Crystal  Symmetry  System  Method  Surface energy [J/m²]
(110) zincblende AlP surface  F4̄3m, no. 216  thickness t = 5.8 Å  MACE-MPA-0+D3(BJ) (machine-learned potential)  1.10